DFT results

Task: estimate the rev-vdW-DF2 result for *C2H5 + *O → *CH3CH + *OH on Ru(10-15) (remark: not checked against measurements).
Answer: reaction energy (each species adsorbed separately) 0.17 eV